We ran GGA-PBEsol on Zr<sub>2</sub>VC (space group P6<sub>3</sub>/mmc) and found that its DOS near E<sub>F</sub> (about ±0.2 eV) is 0.994 states/eV per atom, its spin polarization near E<sub>F</sub> is 42.67 %, its G<sub>VRH</sub> is 39.04 GPa, its Hill-averaged Young's modulus is 106.7 GPa, its elastic stiffness constant C<sub>11</sub> is 219.1 GPa and its elastic stiffness constant C<sub>12</sub> is 122.3 GPa. We ran r²SCAN on a two-dimensional crystal of ZrV<sub>2</sub>Te<sub>6</sub> (space group C2/m) (2-layer stack) (remark: doubtful: the cells may differ in a second way, such as a distortion that only some of them made, so their differences needn't come from the stated change) and found that its DOS near E<sub>F</sub> (about ±0.2 eV) is 0.502 states/eV per atom, its spin polarization near E<sub>F</sub> is 59.37 % and its maximum local spin moment is 1.777 μB.